First-principles data

an extra F atom in amorphous Ir45Ta55, in one cell, at the most stable site, with nearby atoms Ta 2.13, Ta 2.22, Ta 2.22 Å away by r²SCAN (remark: a most stable site has a host atom moved to another place, and a lower one may have been missed; a learned potential made the glass) → ω_min of the three F vibrational modes in the frozen-host approximation 211 cm^-1, second-highest of the three vibrational frequencies of F in the frozen host 312 cm^-1, highest of the three F vibrational frequencies with host atoms fixed 377 cm^-1
F_ad on ZrSi2(021) (Si termination), axes c < a < b, the most weakly bound atom of an adsorbed layer of 4.9 F atoms/nm² (3 per cell), with the others left on the surface, most stable site by rev-vdW-DF2 → F vib. freq. (fixed host, min. of 3 modes) 92 cm^-1, F vibrational frequency (second highest of three modes, frozen lattice) 108 cm^-1, highest of the three vibrational frequencies of F (host atoms fixed) 582 cm^-1